Simulation summary

Calculations on Ti4BeN2 [Cmcm, #63] (vacancy: N) with r2SCAN, with the LDA for the positron, unrelaxed yield a nitrogen vacancy positron lifetime of 133 ps.